With GGA-PBEsol, we obtain for Mn2Ga2Ge (P-3m1) a volume of 14.4 Å³/atom. Calculations on HfZrTiSe6 (P312) (at 1.5 GPa) with rVV10 (remark: without LO-TO splitting) yield a highest zone-center phonon of 248 cm-1.